First-principles data

Nb2Zr2CN (P4mm, #99), vanadium substituting for Nb (next to 4 C and 1 N), site fraction 1/8; DFT-PBEsol; mean density of states in a window of roughly ±0.4 eV centred on EF: 0.771 states/eV per atom
Mg2AlNb6C3 (Cm); DFT-PBEsol (remark: doubtful: it relaxed to a cell whose proportions differ from the given one's by over 8%); mean density of states in a window of roughly ±0.4 eV centred on EF: 0.466 states/eV per atom; VRH shear modulus G: 96.84 GPa; VRH-averaged elastic modulus E: 238.2 GPa; highest Γ-point phonon frequency of the simulation cell: 662.2 cm-1; enthalpy of mixing ΔH_mix from the R3m end members MgNb2C and AlNb2C: 0.902 meV per atom; Voigt-Reuss-Hill Poisson ratio ν_VRH: 0.230
Al2InAs3 (Cmc21, #36); WC; calculated minimum direct band gap: 1.076 eV
HfS3 (P21/m, #11), Bi substituting for Hf (Bi(Hf)), site fraction 1/8; DFT (LDA) (remark: doubtful); net spin magnetization integrated over the cell: 0.170 μ_B; largest on-site spin moment: 0.016 μ_B